Simulation summary

compound	space group	system	functional	remark	result
B2 CoAl	Pm-3m	-	DFT (r2SCAN)	-	density of states within about 0.4 eV of the Fermi energy 0.459 states/eV per atom
Mo₃RuN₄	P6̄m2	substitutional Nb on the Mo site (Nb_Mo) (site 1 of 4), 16.7% Nb-doped	hybrid DFT (HSE06)	doubtful: a reported test of magnetic order or of stability may not show what is said of it	density of states within about 0.4 eV of the Fermi energy 0.363 states/eV per atom
CaRhZn	C2/m	neutral Ca vacancy (V_Ca), vs. pure elements, 36 atoms/cell	hybrid DFT (HSE06)	doubtful: it includes the strain energy of another functional's geometry	E_f 1.16 eV
KLiCu₂Cl₄ (001)	I222	slab thickness = 4.0 Å	MACE-MPA-0+D3(BJ) (machine-learned potential)	-	surface energy per unit area 0.22 J/m2